First-principles data

1. BaTlAsS$_4$ in No. 11: r²SCAN+rVV10 Tl 6s electron count per atom (filled states) 1.9, band center ε_6s − E$_{VBM}$ of occupied Tl states -3.58 eV, Tl 6p electron count per atom (filled states) 0.9, Ba 5p electron count per atom (filled states) 6.0, band center ε_5p − E$_{VBM}$ of occupied Ba states -11.78 eV, As 4s electron count per atom (filled states) 1.4
2. Fe$_4$PrB$_4$ in No. 86: DFT (r2SCAN) C11 297 GPa, C12 115 GPa, C13 49.0 GPa, C33 385 GPa, C44 98.7 GPa, C66 111 GPa
3. Mg2InSn3 in P4/mmm: DFT (r2SCAN) B$_0$ 46 GPa
4. PuZnRbF$_6$ in No. 74: r²SCAN shifted to the HSE06 gap refractive index in the long-wavelength limit 1.50, ε$_∞$ 2.24, index of refraction at 589 nm 1.51, birefringence in the long-wavelength limit 0.021, 589 nm birefringence 0.025, Abbe number (ν$_d$) 71
5. NaTeO$_2$Cl in No. 11: DFT (r2SCAN) density-of-states mass of conduction electrons 1.6 mₑ, effective density of states at the conduction band edge at 300 K 5.3e+19 per cm³, ΔE to next CB 1.17 eV, hole effective mass 2.4 mₑ, density of states effective mass of holes 4.0 mₑ, effective valence band density of states (300 K) 2e+20 per cm³
6. Mo$_8$Hf$_3$Sc in No. 160: DFT (r2SCAN) Sc 3d electron count per atom (filled states) 1.7, scandium 3d band centre (filled states only, Fermi level at zero) -1.29 eV, Hf 5d electron count per atom (filled states) 2.9, hafnium 5d band centre (filled states only, Fermi level at zero) -1.62 eV, Mo 4d electron count per atom (filled states) 5.3, molybdenum 4d band centre (filled states only, Fermi level at zero) -2.22 eV
7. InAg$_2$SbS$_4$ in No. 31: r²SCAN+rVV10 ΔH$_f$ -0.34 eV atom⁻¹
8. Au$_{11}$CuSr in No. 12: DFT (r2SCAN) Cu 3d electron count per atom (filled states) 9.8, copper 3d band centre (filled states only, Fermi level at zero) -2.46 eV, Au 5d electron count per atom (filled states) 9.8, gold 5d band centre (filled states only, Fermi level at zero) -4.30 eV